First-principles data

CdSn3O4 in P4mm by r2SCAN meta-GGA → calculated band gap 0.49 eV